DFT results

HSE06 run on wurtzite AlN (#186), Zn substitutional on Al neighboring a Ti substitutional on Al, charge -1, spin 1/2, about Cs symmetry, nucleus: Al with 4 N at 1.85 to 1.90 Å, 3.19 Å from the atom with the most spin, mean of 2 alike (remark: the sign means little, as η is near 1) finished: quadrupole coupling eQVzz/h of ²⁷Al = 2.26 MHz, field-gradient asymmetry η = 0.94
r2SCAN run on interfacial Sc in the Mo(110)/Al2O3(0001) coincidence interface (alpha polymorph of Al2O3, Al-terminated), substituting for Mo 0.6 Å from the interface plane, towards the Al2O3, one solute atom per 0.77 nm², matched at 11:4 surface cells, rotated by 7.1°, Al2O3 strained by 2.4% and -3.9% (remark: not checked against measurements; an idealized interface, with no sites tried inside the Al2O3; the cell's two interfaces act on each other across the thin layer) finished: segregation energy from a substitutional site in bulk Mo (negative if bound) = -2.27 eV
HSE06 run on O vacancy with added NH near the interface of SiO2 on relaxed Si0.25Ge0.75(001), 0.0 Å into the amorphous SiO2 from interface 1 (remark: one site in one model; the passivant doesn't stay bonded at the defect; its rebonding leaves an atom further out short of a bond) finished: net spin moment (charge state -1) = 1 μB, largest Hirshfeld spin of one atom, on Si (charge state -1) = 0.52 μB
ωB97M-V/C-PCM//B3LYP-D4 run on aqueous cleavage of the Si-N bond of the silicon oxynitride cluster model Si(OSiH3)3-NHSiH3 by HF2⁻ with NH4⁺, 3 further explicit waters, etchant at 1 mol/L, its parts already together, associative path (remark: this method missed its lab check) finished: Gibbs energy of the reactant complex relative to the separated reactants (25 °C) = 37.4 kJ/mol, Gibbs energy of the first transition state relative to the separated reactants (Si-F forms and H transfer, 25 °C) = 61.3 kJ/mol, Gibbs energy of the first intermediate relative to the separated reactants (adduct, 25 °C) = 36.6 kJ/mol, Gibbs energy of the second transition state relative to the separated reactants (H transfer, 25 °C) = 59.0 kJ/mol, Gibbs energy of the second intermediate relative to the separated reactants (adduct, 25 °C) = 21.5 kJ/mol, Gibbs energy of the third transition state relative to the separated reactants (Si-N breaks, 25 °C) = 33.2 kJ/mol